Formula & Symmetry & Method & Remark & Energy of mixing from Nb3Co8 and Nb3Ni8 in the C2/m structure [meV/atom] \\
\hline
monoclinic Nb3Co5Ni3 & Cm & DFT (PBEsol) & doubtful: it includes the strain energy of another functional's geometry & 22.08 \\